{"formula": "reaction AlH₃F* + RuF₄* → RuHF₄* + AlH₂F* on the Al-terminated RuAl(100) surface", "xc": "harmonic transition-state theory on r²SCAN+rVV10//rev-vdW-DF2", "remark": "the same calculation in rev-vdW-DF2 missed its lab check on barriers; the barrier may be too low, as DFT didn't follow the whole path", "log₁₀(k_1/s⁻¹), forward step, per site with θ = 1 for each adsorbed reactant, T = 200 °C": -6.9, "log₁₀(k_1/s⁻¹), forward step, per site with θ = 1 for each adsorbed reactant, T = 300 °C": -3.3, "log₁₀(k_1/s⁻¹), forward step, per site with θ = 1 for each adsorbed reactant, T = 400 °C": -0.7, "log10(k_rev/s⁻¹) at 300 °C, per site at unit coverages": 4.4}
{"formula": "missing O atom with H added, near the boundary of amorphous HfO₂ on amorphous InGaZnO₄", "case": "2.4 Å into the amorphous InGaZnO4 from interface 1", "xc": "r2SCAN", "remark": "one site in one model; includes a wider rearrangement of the stack; a lower structure may be missing; the passivant doesn't stay bonded at the defect; its depth differs with its charge; not checked against measurements", "binding energy of H relative to a free H atom (positive if bound), Fermi level at the VBM of amorphous InGaZnO₄ [eV]": 4.95, "energy gain on capture of a free H atom (positive if bound), Fermi level at the centre of the a-InGaZnO₄ gap [eV]": 4.20, "binding energy of H relative to a free H atom (positive if bound), Fermi level at the CBM of amorphous InGaZnO₄ [eV]": 3.44}
{"formula": "single gas-phase pair of neutral Se and Ag atoms", "case": "lowest electronic state found, classical scattering by the repulsive part of the potential, by centre-of-mass energy", "xc": "scalar-relativistic MP2", "remark": "not checked against measurements", "σ_MT(E = 100 eV) [Å²]": 4.48, "σ_MT(E = 300 eV) [Å²]": 2.93, "σ_MT(E = 1000 eV) [Å²]": 1.64, "σ_MT(E = 3000 eV) [Å²]": 0.857}
{"formula": "vapor-phase elimination of atomic Cl from MoFCl₂ to give MoFCl", "xc": "PBE0-D3(BJ)//ωB97X-D3(BJ)", "remark": "not checked against measurements", "bond dissociation energy D_0 [eV]": 4.05}
{"formula": "Ge–Si scission by HF₂⁻(aq) in SiGe underneath its native oxide (cluster model: Ge(OSiH₃)(SiH₃)₂-SiH₃)", "case": "3 further explicit waters, etchant at 1 mol/L, associative path", "xc": "PBE0-D3(BJ)/SMD//B3LYP-D4", "remark": "this method missed its lab check; the change with temperature is unreliable; ωB97M-V's barriers for Ge and SiGe are far above those from measured etch rates", "log10 of the reaction rate per bond in 1/s from the Eyring equation at 80 °C with 1 M etchant": -11.5}
{"formula": "the first transition state in the aqueous cleavage of the Zr-N bond of Zr(OH)3-NHZr(OH)3 (a cluster model of the oxidised surface of a nitride of Zr) by HF2⁻", "case": "3 further explicit waters, etchant at 1 mol/L, a path on which the metal first binds the new group; at this point: Zr-F forms", "xc": "B3LYP-D4/C-PCM", "Zr-N bond distance (bond to the leaving group) [Å]": 2.280, "abs(ν_imag) [1/cm]": 106, "d(Zr–F) of the forming bond [Å]": 3.073, "attack angle relative to the bond to the leaving group [deg]": 87}
{"formula": "bare Ru(0001) surface", "case": "reaction Hf(NEtMe)4 → Hf(NEtMe)3* + NEtMe* (Hf(NEtMe)4 = tetrakis(ethylmethylamido)hafnium) at a full inhibitor layer of ethanol (bound by EtOH → C2H5O* + ½ H2; 5.7 per nm²), 1.57 nm² cell, gas at 10 Pa", "xc": "transition-state theory on rev-vdW-DF2//r²SCAN+rVV10", "remark": "not checked against measurements; a product has no bond to the surface, and might desorb; an unconfirmed saddle; includes a rearrangement of the surface; the inhibitors move aside, over an unknown barrier; with estimated vibrations", "log10 of the site-normalized net reaction rate in s⁻¹ at 150 °C, with competing channels neglected": -29.5, "log10 of the site-normalized net reaction rate in s⁻¹ at 250 °C, with competing channels neglected": -25.2, "log10 of the site-normalized net reaction rate in s⁻¹ at 350 °C, with competing channels neglected": -22.2}
{"formula": "(101) face of alpha-cristobalite SiO₂ carrying 4.9 hydroxyls per square nanometre as single silanols", "case": "surface O atom (bonded to Si, and to Si of the adsorbate; 0.1 Å above the adsorbate-free surface's top heavy atom) beside the adsorbed product of the step O-H* + Si2H6 → O-SiH3* + SiH4, coverage 0.61 per nm²", "xc": "r²SCAN on r²SCAN+rVV10 geometries", "remark": "the product may have lower forms", "ground-state q_Bader(O) [e]": -1.64, "Bader charge of O with the core hole (hole charge included) [e]": -0.91}
{"formula": "La₇Ni₃", "sg": "#186", "case": "r2SCAN structure", "xc": "HSE06", "mean Fermi velocity v_F [×10⁵ m/s]": 2.51}
{"formula": "HfO₂", "sg": "#29", "case": "Kᵢ", "xc": "DD-RSH-CAM", "remark": "the carriers may be the host's own; a lower state may be missing; this method missed its lab check on levels", "0–0 transition energy for hole capture starting from charge state 0 [eV]": 5.55, "Franck–Condon shift for hole capture at charge 0 [eV]": 1.36, "average phonon energy for hole capture in charge state 0 [meV]": 58, "lower bound on the Huang–Rhys factor S for hole capture in charge state 0": 23.3, "classical activation energy for non-radiative capture of a hole by the defect with charge 0 [eV]": 3.22, "E_em (radiative h⁺ capture, initial charge 0) [eV]": 4.19}
{"formula": "AlN", "case": "Cd_Al, charge -1, no free-carrier scattering, 1e20 defects/cm³, averaged over directions", "xc": "r²SCAN + T-matrix and Boltzmann transport", "remark": "this method missed its lab check on dopants that give free carriers; the defect's scattering is probably a little low", "lattice thermal conductivity κ_L at 300 K including only the force-constant perturbation of the defect [W/m·K]": 210}
{"formula": "OH-covered Cu₂O(100) (5.6 bridging OH per nm²), a model for native Cu oxide", "case": "reaction SiMe2(NMe2)2 → SiMe2(NMe2)* + NMe2* (with further changes of bonds; SiMe2(NMe2)2 = bis(dimethylamino)dimethylsilane), 1.43 nm² cell", "xc": "optB88-vdW//r²SCAN+rVV10", "remark": "not checked against measurements; other bonds change too", "final-state energy with products adsorbed, relative to reactants at infinite separation [eV]": -1.69}
{"formula": "amorphous hydrogenated carbon (a-C:H) containing 36 at.% hydrogen (C₉₆H₅₄ model)", "case": "one Ne atom, at one cell's lowest site, centred 2.71 Å from the nearest atom of the undisturbed glass, closest contact Ne to H 2.72 Å, at rest", "xc": "r²SCAN+rVV10", "remark": "the glass is a bond-switching model", "highest harmonic eigenfrequency of the guest with the glass immobilised [1/cm]": 50, "2nd highest harmonic vibrational wavenumber of the guest in the rigid glass [1/cm]": 30}
{"formula": "amorphous multicomponent oxide with In, Ga and Zn cations in a mole ratio of 3:1:2", "case": "In atom (neighbours O at 2.05, 2.09, 2.12, 2.32, 2.38 and 2.48 Å; nearest metal Zn at 3.13 Å; 4.02 Å from the defect) at an O vacancy (charge +1; the missing O was bonded to 1 In, 1 Ga and 2 Zn; nearest metals Ga at 1.8 Å, In at 2.0 Å, Zn at 2.6 Å, Zn at 2.8 Å and Zn at 2.9 Å)", "xc": "r2SCAN", "remark": "not checked against measurements; a learned potential made the glass; the structure isn't a minimum in HSE06; this method's Ga and In couplings were 30 to 70% too small in two measured radicals; the isotropic part lacks core polarization; this form is never the stable one in HSE06", "A_iso(¹¹⁵In) [MHz]": 73.8, "smallest-magnitude eigenvalue of the In-115 hyperfine matrix [MHz]": 68.6, "principal ¹¹⁵In hyperfine coupling constant of intermediate magnitude [MHz]": 70.2, "A_max(¹¹⁵In) (hyperfine principal value of largest magnitude) [MHz]": 82.6}
{"formula": "reduced-density amorphous InGaZnO₄ (ρ = 5.53 g cm⁻³)", "case": "O atom (bonded to 1 Ga and 3 Zn at 1.91 to 2.27 Å), defect-free, quenched sample 8", "xc": "r2SCAN", "remark": "such values missed their lab check; a learned potential made the glass; the sign means little, as η is near 1", "¹⁷O QCC (C_Q) [MHz]": 2.81, "electric-field-gradient (EFG) asymmetry η": 0.95}
{"formula": "SiHCl₃ + H₂O₂ → SiHCl₂OOH + HCl protolysis transition state in the gas phase", "case": "singlet path", "xc": "ωB97X-D3(BJ)", "imaginary-mode wavenumber (magnitude) [1/cm]": 515, "Hirshfeld partial charge summed over the first reactant's atoms [e]": -0.15}